Calculated properties

| crystal | symmetry | method | volume [Å³/atom] |
|---|---|---|---|
| LuNbO4 | Cmc2_1, no. 36 | r2SCAN | 13.0 |